Computed values

Al [Fm-3m], +0.5% biaxial strain in the (110) plane | PBE+D3(BJ) (remark: doubtful: the k-mesh, or the interpolation on it, may be too coarse) | E_strained − E_unstrained 0.247 meV atom⁻¹ | average in-plane stress (σxx + σyy)/2 (tensile > 0) 0.730 GPa
rock-salt barium sulfide [Fm-3m], biaxial ε∥ = +1%, (001) plane | DFT-PBEsol | B0 43 GPa; vs experimental value: unstrained BaS (Fm-3m): bulk modulus 55.6 GPa
HfSiC2 [R3m], +1% uniaxial strain parallel to [0001] | optB88-vdW (remark: doubtful) | hole effective mass (harmonic mean over directions) 1.240 m0
α-magnesium | vdW-DF-C09 (remark: doubtful) | Fermi velocity averaged over the Fermi surface 10.58 10⁵ m/s